Ta(NMe2)5 adsorbed on dried amorphous SiO2, with strained, exposed Si and 1.4 free OH per nm², coverage 0.69 per nm², intact | r2SCAN+rVV10 (remark: one small patch, and a learned potential made the glass; the surface is metastable, as it has a lower form; at best metastable, as a reacted form is lower in r2SCAN+rVV10) | d_min(Ta_ads-O_surf) 2.18 angstrom | d_min(N_ads-Si_surf) 2.00 angstrom | largest Δr(Ta–N) upon adsorption 0.251 angstrom | largest Δr(C–N) upon adsorption 0.040 angstrom | largest Δr(C–H) upon adsorption -0.010 angstrom
TaBr5 on the hydroxylated (0001) face of alpha-phase Al2O3 bearing 15.3 bridging OH nm⁻², coverage 0.73 per nm², intact | r2SCAN+rVV10 (remark: at best metastable, as a reacted form is lower in r2SCAN+rVV10; a bond of the surface opens) | d_min(Ta_ads-O_surf) 2.02 angstrom | smallest H-acceptor separation among surface-donated O-H···Br hydrogen bonds 2.23 angstrom | largest Δr(Br–Ta) upon adsorption 0.139 angstrom
Ta(NMe2)5 adsorbed on bare β-Ga2O3(010), coverage 0.73 per nm², intact | r2SCAN+rVV10 (remark: partly dissociated, with a bond stretched by over 18%; the surface is metastable, as it has a lower form; at best metastable, as a reacted form is lower in r2SCAN+rVV10) | d_min(Ta_ads-O_surf) 2.08 angstrom | d_min(N_ads-Ga_surf) 1.95 angstrom | largest Δr(Ta–N) upon adsorption 0.483 angstrom | largest Δr(C–N) upon adsorption 0.045 angstrom | largest Δr(C–H) upon adsorption -0.018 angstrom
TaCl5/(2×2)-O/Ru(0001) with a quarter monolayer of hcp-site O, coverage 0.99 per nm², intact | rev-vdW-DF2 | d_min(Ta_ads-O_surf) 2.02 angstrom